DFT results

amorphous indium-gallium oxide (3:1 In:Ga), O atom (bonded to 3 In and 1 Ga; 2.84 Å from the defect) at an O vacancy (charge 0; the missing O was bonded to 3 In and 1 Ga; nearest metals In at 1.7 Å, In at 2.0 Å, Ga at 2.4 Å, In at 2.7 Å and In at 3.6 Å) by DFT-r2SCAN (remark: such values missed their lab check; a learned potential made the glass; the sign means little, as η is near 1) → ¹⁷O C_Q 2.38 MHz, asymmetry parameter of the nuclear quadrupole interaction 0.94
a-In–Ga–Zn–O with cation ratio In:Ga:Zn = 2:3:1, In atom (bonded to 6 O; to 5 O without the defect; 2.93 Å from the defect) at interstitial H (charge -1; as a hydroxyl; nearest metals Ga at 2.4 Å, Ga at 2.5 Å, In at 2.6 Å, Ga at 2.7 Å and In at 2.9 Å) by LAK on r2SCAN geometries (remark: such values missed their lab check, which had only other elements; a learned potential made the glass; it may ionize in a larger cell; metals trap two of the electrons, and in HSE06 such forms are almost never as stable as charge +1; the sign means little, as η is near 1) → ¹¹⁵In quadrupolar coupling constant C_Q 167 MHz
amorphous indium-zinc oxide (2:1 In:Zn), O atom (bonded to 2 In and 2 Zn; 3.05 Å from the defect) at interstitial H (charge -1; as H on metal; nearest metals In at 1.9 Å, In at 1.9 Å, In at 2.5 Å, In at 3.1 Å and In at 3.4 Å) by HSE06 on r2SCAN geometries (remark: such values missed their lab check; a learned potential made the glass; the structure isn't a minimum in HSE06; usually not the lowest form at this charge; includes a lasting rearrangement of the glass; the sign means little, as η is near 1) → ¹⁷O C_Q -1.48 MHz
the gas-phase protolysis HfCl2I2 + HI → HfClI3 + HCl by transition-state theory with Eckart tunneling on r2SCAN-D4//ωB97X-D3(BJ) (remark: the same calculation in ωB97M-V missed its lab check on rates) → log10(k∞/cm³ molecule⁻¹ s⁻¹) at 100 °C -17.5, log10(k∞/cm³ molecule⁻¹ s⁻¹) at 200 °C -16.6, log10(k∞/cm³ molecule⁻¹ s⁻¹) at 300 °C -16.0, log10(k∞/cm³ molecule⁻¹ s⁻¹) at 400 °C -15.5
otherwise H-terminated Ge(110), reaction SnH3* + H* → SnH2* + H2(g) (elimination from an adsorbed fragment; the group's H leaves with the other site's H) at two bonded surface atoms (Ge-SnH3 and Ge-H), 1.36 nm² cell by transition-state theory on rev-vdW-DF2//r2SCAN+rVV10 (remark: not checked against measurements) → common logarithm of the reaction rate constant over the barrier (s⁻¹) at T = 300 °C 2.9, common logarithm of the reaction rate constant over the barrier (s⁻¹) at T = 400 °C 4.4, common logarithm of the reaction rate constant over the barrier (s⁻¹) at T = 500 °C 5.5
Si(001)-(2×1):H, reaction CH3(g) + H* → CH4(g) (abstraction by a radical) at a surface Ge atom next to Ge, 2.36 nm² cell by transition-state theory on HSE06-D3(BJ)//r2SCAN+rVV10 (remark: r2SCAN+rVV10 missed its lab check on barriers) → lg(r/s⁻¹) per vacant site for reaction from the gas phase at 400 °C and 1 Torr 5.0, lg(r/s⁻¹) per vacant site for reaction from the gas phase at 600 °C and 1 Torr 5.0
P63mc phase of ZnO incorporating 2.6×10²¹ Bi atoms per cm³ in place of 6.25% of its Zn atoms, periodic array of neutral dopants, at the undoped r2SCAN lattice, no spin-orbit coupling by DFT-r2SCAN (remark: not checked against measurements) → energy shift of the top of the valence band on doping, with the cores of the host atoms lined up 0.051 eV, fraction of spectral weight preserved at the valence band edge 76 %, Bi character at the top of the valence band 0.0 %, energy shift of the bottom of the conduction band on doping, with the cores of the host atoms lined up 0.650 eV, spectral weight retained by the conduction band edge 59 %, Bi share of the CB edge 10 %
amorphous Ga-Zn oxide (Ga:Zn = 5:1), Ga atom (with a share of the trapped electrons; neighbours O at 1.85, 1.89 and 2.01 Å; nearest metal Ga at 2.41 Å; 2.44 Å from the defect) at interstitial H (charge -1; as a hydroxyl; nearest metals Ga at 2.4 Å, Ga at 2.5 Å, Ga at 2.6 Å, Ga at 3.1 Å and Ga at 3.2 Å) by DFT-r2SCAN (remark: not checked against measurements; a learned potential made the glass; metals trap two of the electrons; includes a lasting rearrangement of the glass; without the cell's charged background, about 0.2 eV higher per unit of positive charge; with the core hole its sign may differ) → initial-state Ga 1s core-level shift (CLS) from the mean Ga binding energy in the defect-free film 0.08 eV, ΔEB(Ga 1s, initial state) with respect to the same site in the defect-free cell -0.28 eV
interstitial H in the Si₂N₂O/Si(001) interface region, 4.5 Å into the amorphous Si2N2O from interface 2, bonded to 1 N at charge +1, bonded to 1 N at charge -1 by DFT-HSE06 (remark: one site in one model; one charge is only metastable; its rebonding leaves an atom further out short of a bond; the H stays a proton, with its electrons on the stack's own atoms; its depth differs with its charge; this method missed its lab check; includes rebonding) → total mass-weighted displacement, 0/-1 8.4 amu^½ Å
anatase TiO2 (space group I41/amd), Ni on Ti's site, net spin 2 μB at charge +2 and 1 μB at charge +1 by HSE06 + one-dimensional multiphonon theory (remark: the same atoms are lower as another defect; the host also self-traps holes; from an extrapolated curve; such values missed their lab check badly, and real capture can be far faster) → hole capture cross section by direct multiphonon emission at 300 K for the defect in charge state +1 1.9e-17 cm², hole capture cross section by direct multiphonon emission at 150 K for the defect in charge state +1 7.3e-18 cm², hole capture cross section by direct multiphonon emission at 450 K for the defect in charge state +1 3.1e-17 cm², hole trapping coefficient at 300 K via direct multiphonon emission, trap charge state +1 prior to capture 1.8e-10 cm³/s, Ea of the hole-capture cross-section σp(T) around 300 K (initial charge state q = +1) 0.04 eV
vitreous CaMgSi₂O₆, reaction Ca-O + H2 → Ca-H + H-O of one molecule with one Ca-O bond, at one 2.33 Å bond picked as typical, with the attacked Ca bonded to 8 O, and the leaving O to 1 Si, 1 Mg and 2 Ca at angles of 84°, 91° and 140° to the bond by r2SCAN on r2SCAN+rVV10 geometries (remark: not checked against measurements; a learned potential made the glass; the search is unsure in glasses with a metal) → ΔE(free molecule + empty glass → pre-reaction complex) 0.65 eV
IrO2 (space group P42/mnm), Cl trapped at a vacancy of O, Cl next to 3 Ir and 5 O, including the vacancy's formation, Cl taken from Cl2 gas, removed O referred to the pure element by r2SCAN+rVV10 on rescaled r2SCAN geometries (remark: not checked against measurements) → solution energy without ZPE correction 3.03 eV, heat of solution with the ZPE correction calculated in r2SCAN 3.08 eV
Cl_S (inner site) in free-standing monolayer TiS₃ by DFT-HSE06 (remark: depends on the cell's size; not checked against measurements) → formation energy for q = 0, chemical potentials from Cl₂ gas and α-S -0.04 eV
CdTe (cadmium(II) telluride), substitutional Cu on the Cd site, net spin 1 μB at charge 0 and 0 μB at charge -1 by HISS → offset ΔQ of the potential energy curve minima for charge states 0 and -1 3.04 amu^½ Å, peak atomic displacement for the 0/-1 charge-state pair 0.08 Å
BN (space group F-43m), C on N's site next to a vacancy of N, charge -1, spin 1/2, about Cs symmetry, nucleus: B with 4 N at 1.55 to 1.57 Å, 4.5 Å from the atom with the most spin by PBEsol on HSE06 geometries → ¹¹B Fermi contact term A_iso 7.49 MHz, A_dip(¹¹B) (A∥ = A_iso + 2A_dip) 0.82 MHz, ¹¹B quadrupolar coupling constant CQ -0.22 MHz, net spin within the atom's Voronoi cell 0.006 electrons
bare Cu(110) substrate, ordered monolayer of the phosphonic acid C4H11O3P (R-PO(OH)2 → RPO3H* + ½ H2, R = butyl), 3.72 molecules per nm², 1 per cell by rev-vdW-DF2 (remark: this kind of calculation missed its lab check) → coating thickness t (highest atom of the surface before coating to highest atom of the monolayer, H ignored) 6.3 Å